A neutral Ti antisite on the W site (Ti_W) (site 1 of 2) in TiWN2 (P3m1) (supercell size: 32 atoms) was studied in r2SCAN meta-GGA, where its mean radial displacement of the defect's first coordination shell (positive outward) equals 0.007 Å and its max. displacement of host atoms equals 0.066 Å.
Within HSE06 hybrid DFT, a neutral As antisite on the In site (As_In) in InAl3As3Sb (P3m1) (supercell size: 32 atoms) is found to have a mean radial displacement of the defect's first coordination shell (positive outward) of 0.007 Å and a max. displacement of host atoms of 0.098 Å.
Within DFT (PBEsol), the neutral Co vacancy (V_Co) (next to 8 Co and 4 Cu) in Co5Cu3 (Fmm2) (supercell size: 32 atoms) is found to have a mean radial displacement of the defect's first coordination shell (positive outward) of -0.021 Å and a max. displacement of host atoms of 0.065 Å.
The neutral Zr vacancy (V_Zr) in ZrIn2Ga (I4/mmm) (supercell size: 36 atoms) was studied in r2SCAN meta-GGA, where its mean radial displacement of the defect's first coordination shell (positive outward) equals -0.061 Å and its max. displacement of host atoms equals 0.086 Å.
The neutral Zr vacancy (V_Zr) (next to 6 N) in Zr4NbCN4 (R-3m) (supercell size: 30 atoms) was studied in r2SCAN meta-GGA, where its mean radial displacement of the defect's first coordination shell (positive outward) equals 0.113 Å and its max. displacement of host atoms equals 0.228 Å.
Within r2SCAN meta-GGA, the neutral H vacancy (V_H) in Ca2NH (R-3m) (supercell size: 28 atoms) is found to have a mean radial displacement of the defect's first coordination shell (positive outward) of 0.025 Å and a max. displacement of host atoms of 0.029 Å.
The neutral Co vacancy (V_Co) (site 3 of 3) in Ti3Nb3Co7 (R3m) (supercell size: 52 atoms) was studied in r2SCAN meta-GGA (remark: doubtful), where its mean radial displacement of the defect's first coordination shell (positive outward) equals -0.024 Å and its max. displacement of host atoms equals 0.100 Å.
The neutral Mg vacancy (V_Mg) in MgLa7 (Fm-3m) (supercell size: 32 atoms) was studied in r2SCAN meta-GGA, where its mean radial displacement of the defect's first coordination shell (positive outward) equals 0.072 Å and its max. displacement of host atoms equals 0.072 Å.
Within r2SCAN meta-GGA, a neutral Zn antisite on the Cd site (Zn_Cd) (next to 4 S) in Cd3Zn3S5Se (P1) (supercell size: 24 atoms) is found to have a mean radial displacement of the defect's first coordination shell (positive outward) of -0.147 Å and a max. displacement of host atoms of 0.171 Å.
Within r2SCAN meta-GGA, the neutral Sc vacancy (V_Sc) in MgSc2Au4Al (R-3m) (supercell size: 32 atoms) is found to have a mean radial displacement of the defect's first coordination shell (positive outward) of -0.057 Å and a max. displacement of host atoms of 0.455 Å.
Within r²SCAN+rVV10, a neutral Se antisite on the Te site (Se_Te) (site 4 of 6) in WMo3Se2Te6 (Cm) (supercell size: 24 atoms) is found to have a mean radial displacement of the defect's first coordination shell (positive outward) of -0.042 Å and a max. displacement of host atoms of 0.043 Å.
The neutral Na vacancy (V_Na) in NaTlO2 (P63/mmc) (supercell size: 32 atoms) was studied in r2SCAN meta-GGA, where its mean radial displacement of the defect's first coordination shell (positive outward) equals 0.114 Å and its max. displacement of host atoms equals 0.114 Å.